- intermetallic MoNi2 (Cmcm, No. 63): DFT-r2SCAN formation energy per atom -0.05 eV atom⁻¹